First-principles data

At the r²SCAN level, Ti-site La in α-TiCr2 (site fraction 1/8) shows a density of states within about 0.4 eV of the Fermi level of 0.749 states/eV per atom.
At the HISS level, a neutral Pt-on-Cu antisite (site 1 of 3) in PtPd4Cu3 (No. 51) (32-site supercell) shows a density of states within about 0.4 eV of the Fermi level of 0.442 states/eV per atom.
According to TPSS, Ru5Co7 (P3m1) has a density of states within about 0.4 eV of the Fermi level of 1.076 states/eV per atom, a spin polarisation near the Fermi level of -25.96 % and a largest spin moment on one atom of 1.822 μB.
At the HISS level, a neutral Ge vacancy (next to 1 C) in Ge2Si2C (Cm) (50-atom cell) shows a density of states within about 0.4 eV of the Fermi level of 0.109 states/eV per atom.
At the DFT-LDA level, Ta-site W in Ta2NbGa2 (No. 127) (site fraction 1/12) shows a density of states within about 0.4 eV of the Fermi level of 0.372 states/eV per atom.
At the GGA-PBEsol level, a neutral Cl vacancy defect (site 2 of 2) in Na2AgPbCl6 (No. 146) (30-site supercell) shows a density of states within about 0.4 eV of the Fermi level of 0.258 states/eV per atom.
According to TM, In substituting for Ga in Mg2Pt3Ga2 (R-3m) (1 in 14) has a density of states within about 0.4 eV of the Fermi level of 0.248 states/eV per atom.
At the SCAN level, a neutral N vacancy defect in Sc4SnN2S (No. 187) (32-site supercell) shows a density of states within about 0.4 eV of the Fermi level of 0.405 states/eV per atom.
At the GGA-PBEsol level, Sn-site Si in In7Sn2 (No. 162) (site fraction 1/6) shows a density of states within about 0.4 eV of the Fermi level of 0.467 states/eV per atom.
At the HSEsol level, Mn substituting for Ru in Zr3RuRh2 (P4/mmm) (1 in 4) shows a density of states within about 0.4 eV of the Fermi level of 0.573 states/eV per atom.
According to r²SCAN, P-site As in BaMnFeP2 (No. 119) (site fraction 1/10) (remark: doubtful) has a density of states within about 0.4 eV of the Fermi level of 0.429 states/eV per atom, a spin polarisation near the Fermi level of 62.10 %, a net spin moment of the cell of 4.91 μB and a largest spin moment on one atom of 3.648 μB.
At the GGA-PBEsol level, Ag substituting for Ti in Ti2GaC MAX phase (P63/mmc) (1 in 16) shows a density of states within about 0.4 eV of the Fermi level of 0.488 states/eV per atom.
At the HSE12 level, La3Rh2CuIn3 (No. 157) shows a density of states within about 0.4 eV of the Fermi level of 0.487 states/eV per atom.
At the HSE level, a substitutional Cd impurity in body-centered cubic Na (site fraction 1/32) shows a density of states within about 0.4 eV of the Fermi level of 0.439 states/eV per atom.
At the r2SCAN+rVV10 level, N-site Si (site 2 of 4) in AlB2N2P (No. 156) (x_Si = 25%) shows a density of states within about 0.4 eV of the Fermi level of 0.113 states/eV per atom.
According to optB86b-vdW, a neutral Hf vacancy (14-fold site) in Hf5Fe2Au (I4/mcm) (32-atom cell) has a density of states within about 0.4 eV of the Fermi level of 0.898 states/eV per atom.